compound; space group; case; theory; result
LaNiGe; P4/nmm; -; PBEsol; V/N 20.1 Å3/atom
Na2SnF6; P-31m; -; HSE06+BSE; "binding energy Eb of the lowest-energy direct exciton 3.060 eV; energy of the lowest optically active exciton 5.153 eV; n at 589 nm including e–h interaction 1.455"
GeSiC; Imm2; uniaxially strained by -1.5% along [100]; r2SCAN; V/N 14.1 Å3/atom
WAl5; R32; -; SOGGA; lowest optical-branch frequency at the BZ center (negative for an imaginary mode) 157.4 cm⁻¹